First-principles data

AgBC₄N₄ (#215), +1.6% biaxial strain in the (001) plane, other dimensions held; r²SCAN+rVV10; median of the optical transition energies: 8.253 eV
orthorhombic perovskite CaVO₃, at 4 GPa; MACE-MPA-0 (machine-learned potential); volume: 11.1 Å³/atom
Mg₂CuAlS₄ (magnesium copper aluminum sulfide) (#121); DFT (PBEsol) (remark: without LO-TO splitting); highest Γ-point phonon frequency: 420 cm-1
Cs₂Cd₂SbBi (#99); DFT (r2SCAN); density of electronic states g(E) within roughly 0.2 eV on either side of the Fermi level: 0.084 states/eV per atom
ZrNiSi (zirconium nickel silicide) (#186); PET-OMat-S (machine-learned potential); lowest q = 0 optical phonon frequency ν_opt (minus sign if imaginary): 146.0 cm-1
Al₇N₅As₂ (#160); DFT (PBEsol); density of electronic states g(E) within roughly 0.4 eV on either side of the Fermi level: 0.179 states/eV per atom
YGe₂ (yttrium germanide) (#191); BLYP; heat of formation: -0.38 eV atom⁻¹
ordered Mg₀.₄Zn₀.₆S₀.₄Se₀.₆ (#44), +1% biaxial strain in the (010) plane; vdW-DF2; conduction-band effective mass: 0.16 mₑ
Ta3Mo5 (Imm2); EAM (force field); bulk elastic modulus: 235 GPa
Sr₂PtAl intermetallic (#160), +2.4% biaxial strain in the (0001) plane, other dimensions held; DFT (r2SCAN); density of electronic states g(E) within roughly 0.2 eV on either side of the Fermi level: 0.817 states/eV per atom; mean magnitude of the group velocity on the Fermi surface: 4.491 10⁵ m/s; E(ε) − E(0): 9.917 meV atom⁻¹; half-trace of the in-plane stress tensor (compression negative): 1.758 GPa
Ta3V7FeAl (P3m1); SevenNet-0 (machine-learned potential); c44: 41.91 GPa; Poisson's ratio from the Hill-averaged bulk and shear moduli: 0.407; isotropic aggregate V_P: 5.388 km/s; polycrystalline transverse sound velocity: 2.134 km/s; Debye temperature from elastic constants: 293.6 K
ScGaAl₂O₆ (scandium gallium aluminum oxide) (#164), +3% uniaxial strain along [0001]; DFT (r2SCAN); E(ε) − E(0): 7.772 meV atom⁻¹; uniaxial normal stress (compression negative): 8.628 GPa
Y₄GeBiSe₂ (#74); optPBE-vdW; density of electronic states g(E) within roughly 0.4 eV on either side of the Fermi level: 0.293 states/eV per atom
Pt₁₂Ag₃Sn intermetallic (#123); DFT (r2SCAN); heat of formation: -0.08 eV atom⁻¹
AuCuBi₂O₂Se₂ (#115); TM; heat of formation: -0.66 eV atom⁻¹
K₅HBr₄ (#166); DFT (r2SCAN); harmonic mean of the directional hole effective masses: 6.067 mₑ
ordered Ga₀.₅Al₀.₅Se₀.₈₇₅S₀.₁₂₅ (#156); DFT (LDA); harmonic mean of the directional hole effective masses: 0.428 mₑ
ordered Ti₀.₂₅Zr₀.₇₅Ni (#47); DFT (PBEsol); heat of formation: -0.36 eV atom⁻¹
MoCu₃S₄ (molybdenum copper sulfide) (#215); DFT (PBEsol); volume: 19.3 Å³/atom
Sr₂YVO₆ (strontium yttrium vanadium oxide) (#14), at 8 GPa; DFT (r2SCAN); lattice constant a: 5.640 angstrom; lattice parameter b: 5.630 angstrom; c-axis length: 9.721 angstrom; ρ: 5.407 g cm⁻³; mean nearest-neighbor separation: 2.024 angstrom; average V-site bond length (6 nearest neighbors): 1.868 angstrom
Ni₃Cu₆Sn₂Bi intermetallic (#156); HSE03; volume: 14.3 Å³/atom
V₂ZrTaW₄Si₄ (#38); PET-MAD-S 1.6 (machine-learned potential); lowest q = 0 optical phonon frequency ν_opt (minus sign if imaginary): 87.31 cm-1
Ca₂MnO₃ (calcium manganese oxide) (#71), +3.6% uniaxial strain along [010], other dimensions held; DFT (r2SCAN); mean nearest-neighbor separation: 2.290 angstrom; shortest O–neighbor distance in the first coordination shell: 2.260 angstrom; d_max from O to its first coordination shell: 2.446 angstrom
ordered YNi₄Si₀.₅Ge₀.₅ (#71); PET-OMat-S (machine-learned potential); heat of formation: -0.56 eV atom⁻¹